Calculated properties

With GGA-PBEsol, we obtain for a (100)-oriented surface of monoclinic In$_5$GaAs$_2$Sb$_4$ (C2, monoclinic) (6.7-Å-thick slab) a surface energy σ of 0.50 J/m2.